Computed values

Q: What does r2SCAN give for Zr12Sn3TcO32 (Fmm2)?
A: The volume per atom is 11 Å^3/atom.

Task: estimate the HSE06 result for CuHg2PCl2 (I-42d, no. 122).
Answer: volume per atom 27 Å^3/atom

Task: estimate the r2SCAN+rVV10 result for NbIn (P4/nmm, no. 129).
Answer: volume per atom 22 Å^3/atom

Q: What does r2SCAN+U+rVV10 give for Ni6Mo2Sb2O17 (P-1, no. 2)?
A: The volume per atom is 12 Å^3/atom.

Q: What does r2SCAN give for Na3SrNb4O12 (R-3c, no. 167)?
A: The volume per atom is 12 Å^3/atom.

Task: estimate the r2SCAN+D4 result for Lu8Hf3Se18 (C2/m, no. 12).
Answer: volume per atom 27 Å^3/atom

Task: estimate the r2SCAN result for CaY2HfCON2 (P4/nmm, no. 129).
Answer: volume per atom 14 Å^3/atom

Q: What does PBE0 give for ThHf2O6 (P-31m)?
A: The volume per atom is 14 Å^3/atom.